At the rev-vdW-DF2//r2SCAN+rVV10 level, the reaction Si2H5* → SiH(SiH3)* + H* (decomposition of an adsorbed fragment; the group's H moves to a surface Ge atom that is bonded to its site, and its Si atom bonds to a surface Ge atom that is bonded to its site) at neighbouring atoms of two dimers in one row (Ge-Si2H5 and Ge-H) on Ge(001)-(2×1) with no spectator adsorbates around the reaction site (2.56 nm² surface cell) (remark: r2SCAN+rVV10 missed its lab check on barriers; a state with two lone dangling bonds may have a lower, spin-polarized form) shows an activation barrier (from the start of the path) of 0.65 eV and a reverse barrier of 0.47 eV.

According to LAK with a full core hole on r2SCAN geometries, an O atom (neighbours Ga at 1.84 Å (which has 4 O), In at 2.12 Å (5 O), In at 2.12 Å (5 O)) in a-InGaZnO4 (low density, 4.75 g/cc) (quenched, defect-free, sample ID 5, 1 eV broadening applied, energy calibrant: measured ZnO peak) (remark: not checked against measurements; a learned potential made the glass) has a peak cross-section of the O K-edge absorption (the only peak) of 1.69 Mb.

At the r2SCAN on HSE06 geometries level, Au on Ga's site in wurtzite GaN [P63mc] (charge -1, spin 1/2, about C3v symmetry, nucleus: N with 4 Ga at 1.96 Å, 3.2 Å from the atom with the most spin) (remark: in a test radical the isotropic part was over 25% off the all-electron value) shows an isotropic ¹⁴N hyperfine coupling a of 9.72 MHz and an axial ¹⁴N hyperfine coupling b (A∥ = a + 2b) of 0.79 MHz.

According to r2SCAN ΔSCF on r2SCAN+rVV10 geometries, a Ti atom (in Cl3Ti; bonded to 3 Cl, and to P of the surface) of the adsorbed product of the step TiCl4 → TiCl3* + Cl* on pristine InP(110) (coverage 0.68 × 10¹⁴ cm⁻²) (remark: not checked against measurements; the product may have lower forms; less sure for a transition metal in a compound) has an initial-state part of the Ti 2p3/2 shift (relative to Ti bonded to 4 Cl in gaseous TiCl4) of -0.48 eV.